Computed values

Compound, System, Method, Remark, "Activation energy for permeation, from the gas phase to the top of the easiest path through the glass [eV]", Migration energy E_m (deepest site to the peak of the lowest-barrier path across the glass) [eV]
SiO2 glass, "one Kr atom, at one cell's limiting aperture, a ring window of 8 Si and 8 O atoms, centered 2.05 Å from the closest atom of the undeformed glass, nearest contact Kr–O 2.69 Å", rev-vdW-DF2 on r2SCAN+rVV10 geometries, not checked against measurements; a learned potential made the glass, 1.73, 2.00